We ran r²SCAN+rVV10 on C11H12Cl3N2O2PS [P-1, no. 2] and found that its energy offset between the first and second valence bands is 0.15 eV. We ran r2SCAN on KY(SO4)2 [P-3, no. 147] and found that its energy offset between the first and second valence bands is 0.00 eV. When Cs4CaCd3Br12 [Im-3m, no. 229] is calculated with r²SCAN+rVV10, the energy offset between the first and second valence bands is 0.00 eV. We ran r²SCAN+rVV10 on CH6ClNO [Pbcm, no. 57] and found that its energy offset between the first and second valence bands is 0.02 eV.